- Sr₂CeHfO₆ (No. 14): r2SCAN Vzz at the Hf nucleus 4.14 ×10²¹ V/m², electric field gradient asymmetry η at the hafnium nucleus 0.55, magnitude of CQ(Hf) 337 MHz, highest nuclear quadrupole resonance frequency of hafnium 70.0 MHz
- C₁₀H₁₆CoO₁₀ (No. 2): r2SCAN+U+rVV10 Vzz at the Co nucleus 10.8 ×10²¹ V/m², electric field gradient asymmetry η at the cobalt nucleus 0.49, magnitude of CQ(Co) 109 MHz, highest nuclear quadrupole resonance frequency of cobalt 22.8 MHz
- BaRhRuO₆ (No. 149): r2SCAN Vzz at the Ba nucleus -4.90 ×10²¹ V/m², electric field gradient asymmetry η at the barium nucleus 0.00, magnitude of CQ(Ba) 28.0 MHz, highest nuclear quadrupole resonance frequency of barium 14.0 MHz, Vzz at the Rh nucleus -10.2 ×10²¹ V/m², electric field gradient asymmetry η at the rhodium nucleus 0.00
- PbIn₂Br₈ (No. 15): r2SCAN+rVV10 Vzz at the Pb nucleus -8.59 ×10²¹ V/m², electric field gradient asymmetry η at the lead nucleus 0.13, Vzz at the In nucleus -8.00 ×10²¹ V/m², electric field gradient asymmetry η at the indium nucleus 0.72, magnitude of CQ(In) 149 MHz, highest nuclear quadrupole resonance frequency of indium 23.8 MHz